First-principles data

Crystal & Symmetry & System & Functional & Remark & Result \\
\hline
ordered Sn$_{0.3125}$Ge$_{0.625}$Si$_{0.0625}$ & P3m1 & - & r2SCAN & - & a-axis length 4.194 Å; c 27.69 Å \\
AgIr$_2$Mg$_6$(0001) & P$\bar{3}$m1 & film 8.5 angstroms in thickness & PBEsol & - & surface energy per unit area 1.1 J/m2 \\
MgAu2F8 & C2/m & sheet, 2 layers & HSE06+D3 & - & E$_{vac}$ − E$_{CBM}$ 5.6 eV \\
NaLi2CrO4 & I-42m & (100) surface, 12.5 Å film & r2SCAN & - & net spin moment 0.1 μB/atom \\
AlMn$_2$Ti & P4/mmm & neutral missing aluminum atom, supercell of 32 atoms & r2SCAN & doubtful & electronic density of states near the Fermi level (within about 0.4 eV) 0.624 states/eV per atom; DOS spin polarization near E$_F$ -34.49 %; net magnetic moment of the simulation cell (spin only) 29.92 Bohr magnetons; largest on-site spin moment 2.813 Bohr magnetons \\
Cu$_4$CaP$_2$(001) & P4$_2$/mnm & film 9.4 angstroms in thickness & SOGGA & - & electronic density of states near the Fermi level (within about 0.2 eV) 0.191 states/eV per atom \\
PdTiZr(001) & P4/nmm & film 10.5 angstroms in thickness & LDA & doubtful: it includes the strain energy of another functional's geometry & surface energy per unit area 2.5 J/m2 \\
SnInCu$_6$ & P$\bar{6}$m2 & - & r²SCAN+SOC & - & electronic density of states near the Fermi level (within about 0.4 eV) 0.276 states/eV per atom \\